First-principles data

At the PBEsol level, NaYIn$_2$I$_6$ [R3] shows an energy of formation of -1.16 eV/atom.
According to mBEEF, Ti$_2$WS$_4$Se$_2$ [Cm] (remark: doubtful: it includes the strain energy of another functional's geometry) has an energy of formation of -0.96 eV/atom.